HSE06 hybrid DFT gives MgVO₃ (space group Cmcm) (-3% uniaxial strain along [001]) (remark: without LO-TO splitting) a highest optical phonon frequency at Γ of 1019 cm-1. sX-LDA gives NO₂ (space group P-1) a calculated bandgap energy of 4.1 eV. DFT (PBEsol) predicts that D019 WCo3 (space group P63/mmc) (-2% uniaxial strain along [0001]) has a magnetic moment of 0.1 Bohr magnetons per atom. PET-OMAD-S (machine-learned potential) gives MoWRh₆ (space group P-6m2) a VRH shear modulus G of 129.4 GPa, an E_VRH of 337.4 GPa, a highest Γ-point phonon frequency of the simulation cell of 244.2 cm-1, an enthalpy of mixing ΔH_mix from the P63/mmc end members WRh₃ and MoRh₃ of 0.683 meV per atom, a VRH Poisson's ratio of 0.303 and a vL (polycrystal) of 5.831 km s⁻¹.